Simulation summary

Hf2ZrRu3Ge2Si [Amm2] was studied in HISS (remark: doubtful: the cell and its end members may not have kept one structure), where its energy relative to the composition-weighted average of Hf3Ru3Ge2Si and Zr3Ru3Ge2Si in their P-62m forms equals -0.098 meV atom⁻¹.